Calculated properties

We ran DFT-r2SCAN on YbIrSb in Pnma and found that its N(E$_F$) with SOC is 2.21 per eV per atom.
When monoclinic CsNaMgO$_2$ in C2/c, monoclinic is calculated with DFT-HSE06, the calculated minimum direct energy gap is 4.74 eV and the calculated fundamental gap including spin–orbit effects is 4.68 eV.